HfSnGe4Si2O16 in Cm, -1% biaxial strain in the (100) plane by DFT (PBEsol) → energy relative to the unstrained cell 3.386 meV/atom, mean in-plane stress, positive in tension -5.121 GPa
NiCo$_{3}$Si$_{8}$ in C2/m, +2.4% (100) biaxial strain, out-of-plane dimension fixed by GFN1-xTB (tight binding) → energy relative to the unstrained cell 15.54 meV/atom, mean in-plane stress, positive in tension 6.739 GPa
orthorhombic WP$_{2}$, (001) plane strained biaxially by -2.4% by PET-MAD-S 1.6 (machine-learned potential) → energy relative to the unstrained cell 19.67 meV/atom, mean in-plane stress, positive in tension -9.205 GPa
Si2GeSn in Pmm2, -2.4% biaxial strain in the (001) plane by SevenNet-l3i5 (machine-learned potential) → energy relative to the unstrained cell 9.941 meV/atom, mean in-plane stress, positive in tension -2.731 GPa
ZrHfPb$_{2}$O$_{6}$ in I4mm, (110) plane strained biaxially by +1% by PET-OMat-S (machine-learned potential) → energy relative to the unstrained cell 2.036 meV/atom, mean in-plane stress, positive in tension 2.147 GPa
Si$_{2}$GeO$_{6}$ in C222, +2.25% (001) biaxial strain, out-of-plane dimension fixed by SevenNet-l3i5 (machine-learned potential) → energy relative to the unstrained cell 11.19 meV/atom, mean in-plane stress, positive in tension 5.208 GPa
α-quartz SiO2 in P3221, +1% biaxial strain in the (0001) plane, other dimensions held by DFT (PBEsol) → energy relative to the unstrained cell 0.497 meV/atom, mean in-plane stress, positive in tension 0.763 GPa
ZnMgO$_{2}$ in R3m, under uniaxial strain of +1.2% in the [11$\bar{2}$0] direction by rigid-ion Morse (force field) → energy relative to the unstrained cell 0.448 meV/atom, uniaxial stress, positive in tension 0.988 GPa
Sn$_{2}$ZrSr$_{3}$O$_{9}$ in Cmmm, (010) plane strained biaxially by +1% by PET-OMAD-S (machine-learned potential) → energy relative to the unstrained cell 2.487 meV/atom, mean in-plane stress, positive in tension 2.865 GPa
Al$_{3}$Sc$_{5}$N$_{8}$ in Pm, (001) plane strained biaxially by -2.4% by PET-OMat-S (machine-learned potential) → energy relative to the unstrained cell 19.73 meV/atom, mean in-plane stress, positive in tension -13.26 GPa
NiSi2 in Fm-3m, -2.4% biaxial strain in the (110) plane, other dimensions held by GFN1-xTB (tight binding) → energy relative to the unstrained cell 11.72 meV/atom, mean in-plane stress, positive in tension -5.651 GPa
Bi3SbTe6 in Cm, -2% biaxial strain in the (100) plane by GFN1-xTB (tight binding) → energy relative to the unstrained cell 4.630 meV/atom, mean in-plane stress, positive in tension -1.235 GPa
LiNaS$_{2}$ in P6$_{3}$/mmc, (0001) plane strained biaxially by +3% by RPBE → energy relative to the unstrained cell 6.983 meV/atom, mean in-plane stress, positive in tension 1.811 GPa
NaTlSb2Se4 in C2/m, +1% uniaxial strain along [001] by SevenNet-0 (machine-learned potential) → energy relative to the unstrained cell 0.219 meV/atom, uniaxial stress, positive in tension 0.247 GPa
InGa2N2As in P3m1, -3% biaxial strain in the (11-20) plane by PET-MAD-S 1.6 (machine-learned potential) → energy relative to the unstrained cell 21.26 meV/atom, mean in-plane stress, positive in tension -7.259 GPa
Fe4Co2PtNi in C2/m, -2% biaxial strain in the (001) plane by EAM (force field) → energy relative to the unstrained cell 9.840 meV/atom, mean in-plane stress, positive in tension -7.253 GPa
NbNaSe$_{2}$ in P6$_{3}$/mmc, (0001) plane strained biaxially by -1.2% by DFT (PBEsol) → energy relative to the unstrained cell 3.180 meV/atom, mean in-plane stress, positive in tension -1.952 GPa
MoWS$_{4}$, 2D sheet, +2% in-plane biaxial strain by GFN1-xTB (tight binding) → energy relative to the unstrained cell 8.976 meV/atom, mean in-plane stress, positive in tension 2.279 N/m
Ge$_{3}$C in P3m1, [1$\bar{1}$00], [0001] shear strain component = +3% by PET-MAD-S 1.6 (machine-learned potential) → energy relative to the unstrained cell 2.623 meV/atom, shear stress 1.670 GPa
Sc$_{2}$LaS$_{4}$I in P4/mmm, under uniaxial strain of -3% in the [100] direction by PET-OMAD-S (machine-learned potential) → energy relative to the unstrained cell 3.077 meV/atom, uniaxial stress, positive in tension -0.988 GPa
Ti$_{5}$CN$_{4}$ in R$\bar{3}$m, (0001) plane strained biaxially by +2% by PET-OMAD-S (machine-learned potential) → energy relative to the unstrained cell 11.47 meV/atom, mean in-plane stress, positive in tension 9.385 GPa
Zn3SSe2 in P3m1, +0.5% uniaxial strain along [1-100] by PET-OMat-S+D3(BJ) (machine-learned potential) → energy relative to the unstrained cell 0.148 meV/atom, uniaxial stress, positive in tension 0.423 GPa
WSeS in Cm, (001) plane strained biaxially by +2% by GFN1-xTB (tight binding) → energy relative to the unstrained cell 9.472 meV/atom, mean in-plane stress, positive in tension 4.128 GPa
AlInGa2Zn2O8 in Pm, -0.5% uniaxial strain along [100] by PET-OMat-S (machine-learned potential) → energy relative to the unstrained cell 0.149 meV/atom, uniaxial stress, positive in tension -0.844 GPa
Ga$_{4}$P$_{3}$Sb in Amm2, under uniaxial strain of +1.5% in the [100] direction by DFT (PBE) → energy relative to the unstrained cell 1.642 meV/atom, uniaxial stress, positive in tension 1.568 GPa
SrTiO3 in Amm2, +0.8% uniaxial strain along [100] by DFT (r2SCAN) → energy relative to the unstrained cell 0.661 meV/atom, uniaxial stress, positive in tension 2.203 GPa
NbScO$_{4}$ in Cmmm, uniaxially strained by +1.5% along [100], zero transverse strain by DFT (PBE) → energy relative to the unstrained cell 3.689 meV/atom, uniaxial stress, positive in tension 6.499 GPa
Al$_{3}$CuNi$_{2}$ in Pm, (100) plane strained biaxially by +0.75% by EAM (force field) (remark: doubtful: it relaxed to a cell whose proportions differ from the given one's by over 8%) → energy relative to the unstrained cell 0.602 meV/atom, mean in-plane stress, positive in tension 0.928 GPa
Co3PdSi4 in R3, -2% biaxial strain in the (10-10) plane by GFN1-xTB (tight binding) → energy relative to the unstrained cell 7.081 meV/atom, mean in-plane stress, positive in tension -4.725 GPa
W$_{2}$InCuO$_{8}$ in P2, under uniaxial strain of -2% in the [001] direction by DFT (PBE) → energy relative to the unstrained cell 2.515 meV/atom, uniaxial stress, positive in tension -3.268 GPa
Ru$_{3}$YSi$_{2}$ in P6/mmm, -1.5% (11$\bar{2}$0) biaxial strain, out-of-plane dimension fixed by MACE-MPA-0 (machine-learned potential) → energy relative to the unstrained cell 10.02 meV/atom, mean in-plane stress, positive in tension -6.805 GPa
sphalerite-type CdTe, under uniaxial strain of +1% in the [001] direction by SCAN → energy relative to the unstrained cell 0.237 meV/atom, uniaxial stress, positive in tension 0.260 GPa